DFT results

RhF4 (space group P2_1/c, No. 14); r2SCAN+rVV10; shear elastic modulus: 21.8 GPa; Young's modulus E: 55.1 GPa; ν: 0.26; ρ_calc: 4.95 g/cc; inverse volume compressibility: 31.6 GPa; A^U: 5.2
CoTi2Se4 (space group C2/m, No. 12); DFT (r2SCAN); shear elastic modulus: 47.6 GPa; Young's modulus E: 117 GPa; ν: 0.23; ρ_calc: 5.88 g/cc; inverse volume compressibility: 70.6 GPa; A^U: 0.25